Computed values

At the ωB97M-V//ωB97X-D3(BJ) level, the gas-phase dissociative ionization e⁻ + SbHF2 → SbF2⁺ + H + 2 e⁻ (remark: not checked against measurements) shows a thermodynamic threshold (T = 0 K) of 11.32 eV. At the ωB97X-D3(BJ) level, gas-phase silyl group transfer between SiH(CH3)3 and SiH4 producing CH3Si(CH3)2SiH3 and H2 shows an entropy of reaction at 298 K and 1 bar of -14.3 J/(mol K) and a ZPE contribution to the enthalpy of reaction of -11.8 kJ/mol. At the rev-vdW-DF2 level, the band of the Si-O stretch of O bonded to Hf and Si (mixed with the antisymmetric Hf-O stretch of O bonded to Hf and Si; the 2nd highest in wavenumber of 3 such; one mode per cell) at the reacting site after the step O-H* + (O)2HfCl2* → (O)3HfCl* + HCl (earlier: HfCl4 binds at O-H and loses Cl as HCl, then the grafted group loses Cl as HCl to another O-H) on amorphous SiO2 surface carrying 4.1 × 10¹⁴ OH/cm² (1.5 nm² surface cell) (remark: one small patch, and a learned potential made the glass; the product may have lower forms) shows a mean bond length ⟨r⟩ of the stretching bonds of 1.623 Å. At the LAK on r2SCAN geometries level, an In atom (neighbours O at 2.04, 2.16, 2.18, 2.21, 2.21 and 2.30 Å; nearest metal Ga at 2.98 Å; 4.09 Å from the defect) at interstitial H (charge 0; as H on metal; nearest metals Zn at 1.6 Å, Ga at 2.5 Å, Zn at 2.8 Å, Ga at 3.0 Å and In at 3.2 Å) in amorphous mixed oxide of indium, gallium and zinc in the atomic proportions 1:3:2 (remark: a learned potential made the glass; the structure isn't a minimum in HSE06; this form is never the stable one in HSE06) shows a s-projected atomic spin population (PAW sphere) of -0.001 electrons, a l = 1 projected spin population in the atom's PAW augmentation sphere of 0.000 electrons and a net spin of d character in the atom's projector augmented-wave sphere of 0.001 electrons. According to r2SCAN-D4//ωB97X-D3(BJ), gaseous GeF⁻ (triplet, anion of: fluorogermylidyne radical) (remark: the singlet is spin-contaminated, so the true gap is probably about twice this) has an E(singlet) − E(triplet) of 0.20 eV. At the scalar-relativistic LDA level, a single gas-phase pair of neutral Cl and Zn atoms (lowest potential curve found, separated-atom asymptote set to zero) (remark: not checked against measurements) shows an interatomic potential energy U(r) at r = 0.2 Å of 9595.7 eV, an interatomic potential energy U(r) at r = 0.25 Å of 5964.7 eV, an interatomic potential energy U(r) at r = 0.3 Å of 3843.8 eV, an interatomic potential energy U(r) at r = 0.35 Å of 2581.6 eV, an interatomic potential energy U(r) at r = 0.4 Å of 1809.9 eV and an interatomic potential energy U(r) at r = 0.45 Å of 1318.8 eV. According to optB88-vdW//PBE0-D3(BJ), the gas-phase reaction SiCl3OCH3 → SiHCl3 + HCHO has a ΔH_rxn at 298 K of 185.5 kJ/mol. According to r2SCAN+rVV10, an unsupported 6-cation-layer ZrO2 (110) slab cleaved from the tetragonal P42/nmc phase (3.6 × 3.6 × 5.2 Å cell setting, -1.5% equibiaxial strain, adsorbate-free) (remark: not checked against measurements; it may have no barrier to the lower form; only metastable; the k-mesh can miss a band edge) has a VBM depth below the mean vacuum level of the two faces of 7.63 eV, an electron affinity referenced to the mean vacuum level of the two surfaces of 3.84 eV and a calculated energy band gap (counting any surface states) of 3.78 eV. At the harmonic transition-state theory on optB88-vdW//rev-vdW-DF2 level, the surface reaction CH3N(a) → CH3(a) + N(a) on the Si termination of HfSi(210) (unit cell axes b < c < a) (remark: the same calculation in rev-vdW-DF2 missed its lab check on barriers) shows a log10 of the rate constant of the forward reaction in s⁻¹ at 200 °C of -3.1, a log10 of the rate constant of the forward reaction in s⁻¹ at 300 °C of -0.2, a log10 of the rate constant of the forward reaction in s⁻¹ at 400 °C of 1.8 and a 300 °C reverse rate constant per site at unit coverages, log10(k/s⁻¹) of 1.8. At the LAK on r2SCAN geometries level, an O atom (bonded to 1 In and 2 Ga; 3.19 Å from the defect) at an O vacancy holding one H (charge -1; as H on metal; the missing O was bonded to 2 In and 1 Zn; nearest metals In at 1.7 Å, In at 2.1 Å, Zn at 2.1 Å, In at 3.4 Å and In at 3.5 Å) in amorphous mixed oxide of indium, gallium and zinc in the atomic proportions 4:2:3 (remark: such values missed their lab check; a learned potential made the glass; metals trap two of the electrons, and in HSE06 such forms are almost never as stable as charge +1) shows a ¹⁷O quadrupole coupling C_Q (eQV_zz/h) of 5.17 MHz. According to r2SCAN, an O atom (bonded to 2 In, 1 Ga and 1 Zn; 3.48 Å from the defect) at interstitial H (charge -1; as a hydroxyl; nearest metals Zn at 2.2 Å, In at 2.4 Å, In at 2.6 Å, Ga at 2.7 Å and Zn at 3.2 Å) in amorphous mixed oxide of indium, gallium and zinc in the atomic proportions 4:1:1 (remark: such values missed their lab check; a learned potential made the glass; the structure isn't a minimum in HSE06; metals trap two of the electrons, and in HSE06 such forms are almost never as stable as charge +1; includes a lasting rearrangement of the glass) has a ¹⁷O quadrupole coupling C_Q (eQV_zz/h) of -3.12 MHz and an EFG asymmetry parameter η of 0.34. At the HSE06 + Boltzmann transport with a constant relaxation time level, 1T'-tantalum ditelluride (relaxed using the r2SCAN functional, b the shortest axis and a the longest) (remark: the same calculation in r2SCAN missed its lab check on Hall coefficients for a constant mean free path; without dispersion, so weakly bound layers or chains may lie too far apart; so anisotropic that a polycrystal's value can lie far from the mean) shows a low-field ordinary Hall constant at 295 K, averaged over field directions (positive if hole-like) of -1.52 ×10⁻¹⁰ m³/C. At the PBE0-D3(BJ)//ωB97X-D3(BJ) level, the gas-phase dissociative ionization e⁻ + TMCTS → C3H13O4Si4 (SMILES C[SiH]1O[SiH]O[SiH](C)O[SiH](C)O1) + CH3⁺ + 2 e⁻ (parent molecule: 2,4,6,8-tetramethylcyclotetrasiloxane) (remark: not checked against measurements) shows a thermodynamic threshold (T = 0 K) of 13.90 eV. According to PBEsol ΔSCF on HSE06 geometries, a Ga atom (bonded to 5 O at 1.91 to 1.97 Å; 0.3 Å into the amorphous InGaZnO4 from the interface) in a stack of amorphous SiO2 on amorphous InGaZnO4 (remark: atoms' shifts narrowly missed their lab check; one small model of the interface) has a Ga 2p XPS peak shift towards higher binding energy from the average position inside the amorphous InGaZnO4 of 0.44 eV, an initial-state contribution to the Ga 2p core-level shift relative to the mean line inside the amorphous InGaZnO4 of 0.12 eV and a core-hole screening contribution to the Ga 2p shift with respect to the average line in the interior of the amorphous InGaZnO4 of 0.32 eV. At the r2SCAN-D4//ωB97X-D3(BJ) level, the gas-phase dissociative electron attachment e⁻ + Si(NEtMe)(OMe)2 → Si(OMe)2 + NEtMe⁻ (remark: not checked against measurements) shows a thermodynamic threshold (T = 0 K) of 1.47 eV. At the r2SCAN on HSE06 geometries level, a V_Zn center in zinc oxide (charge -1, spin 1/2, about Cs symmetry, nucleus: Zn with 4 O at 1.92 to 2.01 Å, 2.01 Å from the atom with the most spin) shows a quadrupole coupling constant of ⁶⁷Zn of 10.6 MHz and an atomic spin population (Voronoi partitioning) of 0.014 electrons. At the r2SCAN-D4/SMD//B3LYP-D4 with 12 explicit outer waters level, coordination of the NO3⁻ anion to [Ag(H2O)4]⁺ in water to yield neutral [Ag(NO3)(H2O)3] and release one H2O (ligand, in any protonation state: nitrate) (remark: the same calculation in ωB97M-V/SMD missed its lab check; the method's mean absolute error on like measurements is 1.9 log units) shows a log10 K_assoc at T = 25 °C of -0.6. At the r2SCAN+rVV10 level, the reaction Br(g) → Br(surface) on Ag(100) surface carrying 6.0 adsorbed bromine atoms per nm², with no termination before adsorption (1.33 nm² supercell) (remark: this method missed its lab check) shows an average reaction energy from zero to this coverage of -3.21 eV. According to non-spin-polarized r2SCAN+rVV10//rev-vdW-DF2, the reaction Al(Me-amd)(CH3)2* → Al(Me-amd)(CH3)* + CH3* on CoAl(110) (Me-amd: N,N'-dimethylacetamidinate) (remark: the same calculation in rev-vdW-DF2 missed its lab check; these minima needn't be the lowest) has a forward barrier height from the neighboring reactant-side minimum to the saddle point of 0.388 eV and a reverse activation energy relative to the adjacent product-side local minimum of 0.650 eV. At the r2SCAN + defect scattering theory level, Al vacancy in Al2La (Fd-3m) (remark: not checked against measurements) shows a dilute-limit defect resistivity per at.% of 27.6 μΩ cm per at.%. According to r2SCAN+rVV10, a 5-layer stack of MoS2 in AbA BcB CaC AcA CaC stacking (stacking notation starts at the bottom, capitals mark anions) has a vdW gap d_vdW between layers 1 and 2 from the bottom (atomic plane to atomic plane) of 3.098 Å, a vdW gap d_vdW between layers 2 and 3 from the bottom (atomic plane to atomic plane) of 3.089 Å, a vdW gap d_vdW between layers 3 and 4 from the bottom (atomic plane to atomic plane) of 3.108 Å and a vdW gap d_vdW between layers 4 and 5 from the bottom (atomic plane to atomic plane) of 3.117 Å. At the r2SCAN level, a Zn atom (bonded to 4 O; 2.28 Å from the defect) at interstitial H (charge -1; as a hydroxyl; nearest metals Zn at 2.3 Å, In at 2.5 Å, In at 2.6 Å, In at 2.7 Å and In at 2.9 Å) in a-InGaZnO4 model prepared by cooling at 270 K/ps (remark: such values missed their lab check; a learned potential made the glass; metals trap two of the electrons, and in HSE06 such forms are almost never as stable as charge +1) shows a ⁶⁷Zn quadrupolar coupling constant C_Q of 27.7 MHz and an EFG asymmetry parameter η of 0.44. At the ωB97M-V/SMD//B3LYP-D4 with 12 explicit outer waters level, the aqueous half-reaction [Pd(OH)6]²⁻ + 2 H⁺ + 2 e⁻ ⇌ [Pd(OH)4]²⁻ + 2 H2O (remark: the method's mean absolute error on like measurements is 0.19 V) shows a standard reduction potential vs. SHE of 1.38 V. According to rev-vdW-DF2, WO2Br(a) → WO2(a) + Br(a) on the W(110) facet (remark: an earlier saddle may be higher) has a d_TS(W-Br), breaking bond of 3.26 Å, a TS imaginary mode frequency with a frozen slab (absolute value) of 16 cm^-1, a net QTAIM charge on the adsorbate in the transition state of -1.82 e and a ZPE difference between transition state and initial state of -0.01 eV.